First-principles data

Crystal; System; Method; Remark; Infrared intensity (per cell, field normal to the surface) [km/mol]
alpha-cristobalite SiO2 (101) surface carrying 4.9 × 10¹⁴ single silanols/cm²; band of the Si-O stretch of OH bonded to Si (3 modes per cell) at the reacting site after the step Si-O-H* + HfCl4 → Si-O-HfCl3* + HCl (earlier: SiCl4 binds at O-H and loses Cl as HCl, then H2O replaces the grafted group's Cl with OH, releasing HCl (three times)), 1.6 nm² surface cell; r2SCAN+rVV10; "not checked against measurements; the product may have lower forms"; 200